{"compound": "stibnite (antimony trisulfide)", "method": "HSE06 hybrid DFT", "calculated smallest direct gap [eV]": 2.01, "expt.": "smallest direct gap 1.72 eV (single crystal, optical absorption)"}
{"compound": "cubic Li4SiO4 (lithium orthosilicate)", "space_group": "P-43n", "method": "HSE06 hybrid DFT", "magnetization M [μB per atom]": 0.00}
{"compound": "monoclinic Cs2Zn3N2S", "space_group": "Cc", "method": "r2SCAN meta-GGA", "D_calc [g/cc]": 4.34, "signed distance to the hull of all other phases (positive above) [meV/atom]": 48, "cohesive energy E_c [eV/atom]": 2.72}
{"compound": "AcCoO3", "space_group": "Pm-3m", "method": "r2SCAN+U", "bulk modulus B_0 [GPa]": 179}
{"compound": "rhombohedral Sr4MgRe2O12", "space_group": "R-3m", "method": "HSE06 hybrid DFT", "calculated band gap [eV]": 3.20}
{"compound": "tetragonal Lu2TlPb2", "space_group": "I4/mmm", "system": "spin polarization neglected", "method": "r2SCAN meta-GGA", "calculated band gap [eV]": 0.00}
{"compound": "orthorhombic HfTaCo", "space_group": "Fddd", "method": "DFT (PBE)", "magnetization M [μB per atom]": 0.00}
{"compound": "hexagonal LiBa2AgAs2", "space_group": "P-6m2", "method": "r2SCAN+rVV10", "magnetization M [μB per atom]": 0.00}